DFT results

Crystal; Space group; Theory; Energy of mixing from AlGaPAs and AlInPAs in the R3m structure [meV/atom]
Al3InGa2P3As3; #8; revPBE+D3(BJ); -3.596